- InGaZnO4 quenched into the amorphous state at 270 K ps⁻¹, O atom (bonded to 3 In and 1 Zn at 2.09 to 2.19 Å), melt-quench model no. 7, without defects: LAK on r2SCAN geometries (remark: such values missed their lab check; a learned potential made the glass) quadrupole coupling C_Q of ¹⁷O 1.27 MHz